Computed values

Within HSE, a (110)-oriented Li2O surface [P4_2/mnm] (film thickness 12.1 Å) is found to have an E_vac − E_CBM of 0.79 eV. The neutral Cd_Sn defect in ordered Cd1.5Zn0.5SnO4 [Imm2] (supercell of 28 atoms) was studied in r²SCAN, where its net spin magnetic moment per cell equals 2 μ_B and its maximum local spin moment equals 0.374 μ_B.